Simulation summary

At the AM05 level, ordered GeS0.25Se0.25Te0.5 [Pm, no. 6] (-1.5% (010) biaxial strain, out-of-plane dimension fixed) (remark: doubtful: the gap is so narrow that the bands may be crossed or inverted) shows a computed smallest direct gap of 0.164 eV.
At the PBE level, PbGeSi14 [P-42m, no. 111] shows a density of 3.228 g cm⁻³, a nearest-neighbor distance averaged over all atoms of 2.397 Å, an a-axis length of 5.573 Å, a c lattice constant of 11.15 Å and a mean distance between the lead site and the 4 closest atoms of 2.599 Å.
According to PBEsol, L11 PtCu (at 12 GPa) has a change in cell volume of -4.541 %.
At the rev-vdW-DF2 level, HfOTe [P3m1, no. 156] shows a formation energy from the elements of -1.96 eV/atom.